Simulation summary

With r2SCAN+rVV10, we obtain for one Sb atom on free-standing monolayer 1H-MoS2 with Re in place of one Mo (at the transition state for passing through) a r_min(Sb–Mo) of 2.59 Å and an energy cost of deforming the sheet of 8.11 eV.